Simulation summary

Within RPBE, diffusive transport of silver along the Σ3[1-10](112) symmetric tilt GB in rhodium (fcc) (remark: the same calculation in r2SCAN missed its lab check) is found to have an Ag–V pair migration energy along [1-10] (Rh sites) of 1.17 eV, an Ag–V pair migration energy along [11-1] (Rh sites) of 1.38 eV, an activation energy for migration of the Ag interstitial or interstitialcy along [1-10] of 1.00 eV and an activation energy for migration of the Ag interstitial or interstitialcy along [11-1] of 1.05 eV.